the gas-phase ligand exchange RhCl3 + SiH2Cl2 → RhHCl2 + SiHCl3 was studied in ωB97X-D3(BJ) (remark: a ground state's spin is unsure), where its length of the reacting Rh–Cl bond in the first reactant equals 2.16 Å, its Mayer bond order of the reacting Rh-Cl bond in the first reactant equals 1.09 and its Hirshfeld partial charge on the Rh atom of the first reactant equals 0.47 e.

The reaction O-Sn(OMe)3* + H2O → O-Sn(OH)(OMe)2* + MeOH (co-reactant's ligand exchange; following O-H* + Sn(OMe)4 → O-Sn(OMe)3* + MeOH; the grafted Sn is bonded to two O of the surface) on hydroxylated bixbyite In2O3(111), with 3.4 bridging OH per nm² (1.78 nm² cell) was studied in transition-state theory on r²SCAN+rVV10 (remark: this method missed its lab check on barriers; the barrier may be largely the molecule's release from another site; the products lie above the transition state), where its decadic logarithm of the rate per available site in 1/s, from the gas phase over the barrier, at 1 Torr and 400 °C equals 4.2, its log10 of the surface reaction rate constant in s⁻¹, starting from the adsorbed state, at 100 °C equals 0.0, its log10 of the surface reaction rate constant in s⁻¹, starting from the adsorbed state, at 200 °C equals 2.6, its log10 of the surface reaction rate constant in s⁻¹, starting from the adsorbed state, at 300 °C equals 4.2 and its log10 of the surface reaction rate constant in s⁻¹, starting from the adsorbed state, at 400 °C equals 5.4.

Zn/Hf(0001) (single adatom) was studied in DFT (PBEsol) (remark: the same calculation in r2SCAN+rVV10 missed its lab check on metal adatoms), where its atomic adsorption energy with respect to the isolated atom (negative means binding) equals -1.844 eV.

Within DFT (PBEsol), the band of the N-H stretch of weakly hydrogen-bonded NH2 bonded to Hf and Si (the higher in wavenumber of 2 such; one mode per cell) at the reacting site after the step N-H* + Hf(NEtMe)4 → N-Hf(NEtMe)3* + HNEtMe on low-cristobalite SiO2(101) (NH2 coverage: 4.9 nm⁻²) (1.6 nm² surface cell) (remark: one of several forms of this termination; the product may have lower forms) is found to have a bond length averaged over the stretching bonds of 1.033 Å.